DFT results

compound	space group	method	result
MgPaPuO<sub>6</sub>	P-31c, #163	r2SCAN+U	average Bader volume of Mg 4.7 Å^3; average Bader volume of Pa 15.9 Å^3; average Bader volume of Pu 14.6 Å^3; average Bader volume of O 14.2 Å^3
Zr<sub>2</sub>FeNiIr<sub>2</sub>Al<sub>2</sub>	P-4m2, #115	DFT (r2SCAN)	average Bader volume of Zr 12.1 Å^3; average Bader volume of Fe 14.8 Å^3; average Bader volume of Ni 14.9 Å^3; average Bader volume of Ir 26.1 Å^3; average Bader volume of Al 7.3 Å^3
CaIrZn<sub>11</sub>	C2/m, #12	DFT (r2SCAN)	average Bader volume of Ca 13.5 Å^3; average Bader volume of Ir 21.5 Å^3; average Bader volume of Zn 15.0 Å^3
C<sub>16</sub>H<sub>15</sub>ClN<sub>2</sub>O<sub>2</sub>S	P-1, #2	r2SCAN+rVV10	average Bader volume of C 9.8 Å^3; average Bader volume of H 5.7 Å^3; average Bader volume of O 18.2 Å^3; average Bader volume of N 14.3 Å^3; average Bader volume of S 22.7 Å^3; average Bader volume of Cl 29.3 Å^3
RbTl<sub>3</sub>Cr<sub>2</sub>Cl<sub>9</sub>	P-3m1, #164	r2SCAN+U+rVV10	average Bader volume of Rb 27.4 Å^3; average Bader volume of Tl 31.4 Å^3; average Bader volume of Cr 9.9 Å^3; average Bader volume of Cl 28.3 Å^3
TiVCu<sub>4</sub>Al<sub>2</sub>	P4/mmm, #123	DFT (r2SCAN)	average Bader volume of Ti 10.0 Å^3; average Bader volume of V 11.2 Å^3; average Bader volume of Cu 16.8 Å^3; average Bader volume of Al 8.7 Å^3
Cs2NaCuCl6	Fm-3m	r2SCAN+rVV10	average Bader volume of Cs 34.9 Å^3; average Bader volume of Na 8.9 Å^3; average Bader volume of Cu 9.4 Å^3; average Bader volume of Cl 29.4 Å^3
Ba<sub>2</sub>AlH<sub>7</sub>	C2/c, #15	DFT (r2SCAN)	average Bader volume of Ba 26.8 Å^3; average Bader volume of Al 4.5 Å^3; average Bader volume of H 11.8 Å^3
Pd<sub>14</sub>ZnAs	Amm2, #38	DFT (r2SCAN)	average Bader volume of Pd 15.2 Å^3; average Bader volume of Zn 10.8 Å^3; average Bader volume of As 14.3 Å^3
La4Ir2Au	Pnma	DFT (r2SCAN)	average Bader volume of La 24.7 Å^3; average Bader volume of Ir 33.9 Å^3; average Bader volume of Au 37.5 Å^3
La<sub>3</sub>BiTe<sub>3</sub>	R-3, #148	r2SCAN+rVV10	average Bader volume of La 24.4 Å^3; average Bader volume of Bi 45.0 Å^3; average Bader volume of Te 45.9 Å^3
Tl2InSnBr5	Cmc21	r2SCAN+rVV10	average Bader volume of Tl 32.6 Å^3; average Bader volume of In 33.3 Å^3; average Bader volume of Sn 23.7 Å^3; average Bader volume of Br 37.8 Å^3
Sr<sub>3</sub>AgZn	P2<sub>1</sub>/m, #11	DFT (r2SCAN)	average Bader volume of Sr 27.1 Å^3; average Bader volume of Ag 58.5 Å^3; average Bader volume of Zn 37.7 Å^3
CaScAu<sub>4</sub>Zn<sub>2</sub>	R-3m, #166	DFT (r2SCAN)	average Bader volume of Ca 13.1 Å^3; average Bader volume of Sc 10.3 Å^3; average Bader volume of Au 25.1 Å^3; average Bader volume of Zn 14.2 Å^3
La3Cu2Ag2	C2/m	DFT (r2SCAN)	average Bader volume of La 25.5 Å^3; average Bader volume of Cu 20.3 Å^3; average Bader volume of Ag 30.5 Å^3
KPbVO<sub>4</sub>	Pnma, #62	DFT (r2SCAN)	average Bader volume of K 18.5 Å^3; average Bader volume of Pb 22.3 Å^3; average Bader volume of V 7.5 Å^3; average Bader volume of O 16.1 Å^3
Rb2TlBiF6	P21/c	DFT (r2SCAN)	average Bader volume of Rb 27.3 Å^3; average Bader volume of Tl 30.6 Å^3; average Bader volume of Bi 17.7 Å^3; average Bader volume of F 18.5 Å^3
Pd<sub>6</sub>Cu<sub>3</sub>In	P2<sub>1</sub>/m, #11	DFT (r2SCAN)	average Bader volume of Pd 16.0 Å^3; average Bader volume of Cu 11.2 Å^3; average Bader volume of In 14.5 Å^3
NaLiCu<sub>2</sub>Cl<sub>4</sub>	I-42m, #121	DFT (r2SCAN)	average Bader volume of Na 9.9 Å^3; average Bader volume of Li 3.6 Å^3; average Bader volume of Cu 15.8 Å^3; average Bader volume of Cl 31.7 Å^3
Ca<sub>2</sub>Cu<sub>3</sub>Si<sub>2</sub>	C2/m, #12	DFT (r2SCAN)	average Bader volume of Ca 14.3 Å^3; average Bader volume of Cu 17.8 Å^3; average Bader volume of Si 20.9 Å^3
RbAgZn<sub>2</sub>Cl<sub>6</sub>	C2/c, #15	r2SCAN+rVV10	average Bader volume of Rb 27.9 Å^3; average Bader volume of Ag 23.7 Å^3; average Bader volume of Zn 12.6 Å^3; average Bader volume of Cl 31.8 Å^3
CuZn2SnSe4	I-42m	r2SCAN+rVV10	average Bader volume of Cu 15.3 Å^3; average Bader volume of Zn 14.9 Å^3; average Bader volume of Sn 25.5 Å^3; average Bader volume of Se 30.6 Å^3
Sr2Ca5Sn3N2	Cmmm	DFT (r2SCAN)	average Bader volume of Sr 19.8 Å^3; average Bader volume of Ca 15.3 Å^3; average Bader volume of Sn 49.4 Å^3; average Bader volume of N 20.5 Å^3
V<sub>2</sub>Mn<sub>3</sub>Al<sub>3</sub>	Immm, #71	DFT (r2SCAN)	average Bader volume of V 12.6 Å^3; average Bader volume of Mn 16.3 Å^3; average Bader volume of Al 12.1 Å^3
Nb<sub>2</sub>Ni<sub>2</sub>Rh	P4/mbm, #127	DFT (r2SCAN)	average Bader volume of Nb 13.0 Å^3; average Bader volume of Ni 13.2 Å^3; average Bader volume of Rh 18.3 Å^3
CaY<sub>2</sub>AlN	P4/mmm, #123	DFT (r2SCAN)	average Bader volume of Ca 13.8 Å^3; average Bader volume of Y 17.8 Å^3; average Bader volume of Al 44.3 Å^3; average Bader volume of N 16.7 Å^3
Cs2CoRhS4	Fddd	r2SCAN+rVV10	average Bader volume of Cs 36.5 Å^3; average Bader volume of Co 11.7 Å^3; average Bader volume of Rh 17.6 Å^3; average Bader volume of S 30.4 Å^3
GaTiVO6	P42nm	DFT (r2SCAN)	average Bader volume of Ga 6.9 Å^3; average Bader volume of Ti 6.8 Å^3; average Bader volume of V 6.2 Å^3; average Bader volume of O 11.7 Å^3
C<sub>10</sub>H<sub>7</sub>ClN<sub>2</sub>O<sub>2</sub>	P2<sub>1</sub>, #4	r2SCAN+rVV10	average Bader volume of C 9.1 Å^3; average Bader volume of H 5.4 Å^3; average Bader volume of O 16.7 Å^3; average Bader volume of N 14.9 Å^3; average Bader volume of Cl 28.4 Å^3
V2O3	P-1	r2SCAN+U	average Bader volume of V 8.1 Å^3; average Bader volume of O 12.4 Å^3
Ca<sub>3</sub>EuMn<sub>2</sub>O<sub>8</sub>	P4mm, #99	r2SCAN+U	average Bader volume of Ca 11.8 Å^3; average Bader volume of Eu 15.6 Å^3; average Bader volume of Mn 6.5 Å^3; average Bader volume of O 12.9 Å^3
CsK<sub>2</sub>Cd<sub>2</sub>Cl<sub>7</sub>	I4/mmm, #139	r2SCAN+rVV10	average Bader volume of Cs 36.0 Å^3; average Bader volume of K 23.0 Å^3; average Bader volume of Cd 15.2 Å^3; average Bader volume of Cl 32.4 Å^3